DFT results

With hybrid DFT (HSE06), we obtain for Si replacing In (Si_{In}) (site 5 of 5) in AlAs6In5 [Pm] (sublattice concentration 1/10) a theoretical max. energy gap near EF of 0.426 eV and a theoretical HOMO-LUMO energy gap ΔEHL of 0.000 eV.